Calculations on an O atom (bonded to 2 In and 2 Ga; 2.96 Å from the defect) at an O vacancy (charge 0; the missing O was bonded to 1 In, 1 Ga and 1 Zn; nearest metals Ga at 1.8 Å, In at 2.1 Å, Zn at 2.4 Å, Ga at 2.8 Å and Ga at 3.2 Å) in InGaZnO4 in the amorphous phase with r²SCAN (remark: not checked against measurements; a learned potential made the glass; it may ionize in a larger cell; with the core hole its sign may differ) yield an O 1s BE shift (initial state only) vs. mean O BE of the defect-free film of 0.51 eV and a ΔEB(O 1s, initial state) with respect to the same site in the defect-free cell of -0.11 eV.